DFT results

Compound & Symmetry & Case & Functional & Remark & Substitution energy [eV] \\
\hline
MgNiAu$_6$ & #123 & Cu-for-Ni substitution (Cu$_{\mathrm{Ni}}$), 1 in 4 & HSE06 hybrid DFT & - & -0.73 \\
Ca2Ir4ZnGe3 & C222 & Ga substituting for Ge (5-fold site), 1 in 9 & BEEF-vdW & doubtful: it includes the strain energy of another functional's geometry & 0.19 \\
SrMg4La5 & P4/mmm & Ca substituting for La (8-fold site), 1 in 20 & HSE06 hybrid DFT & - & 0.13 \\
Be$_2$Si$_2$P$_3$As & #5 & Te-for-As substitution (Te$_{\mathrm{As}}$), 1 in 6 & r2SCAN+D3(BJ) & - & 1.60 \\
BaBr$_2$F$_8$ & #82 & O-for-F substitution (O$_{\mathrm{F}}$) (site 2 of 4), 1 in 32 & DFT (PBEsol) & - & 2.23 \\
NbMo$_3$Fe$_8$ & #156 & Ni-for-Fe substitution (Ni$_{\mathrm{Fe}}$) (site 4 of 4), 1 in 24 & r2SCAN meta-GGA & doubtful & -0.05 \\
tetragonal AgInS$_2$ & - & Ru-for-In substitution (Ru$_{\mathrm{In}}$), 1 in 8 & HSE06 hybrid DFT & doubtful: it includes the strain energy of another functional's geometry & 2.85 \\
ZnIn$_2$SnO$_6$ & #146 & Sb-for-Sn substitution (Sb$_{\mathrm{Sn}}$), 1 in 7 & rMS-RPBEl & doubtful: it includes the strain energy of another functional's geometry & 0.91 \\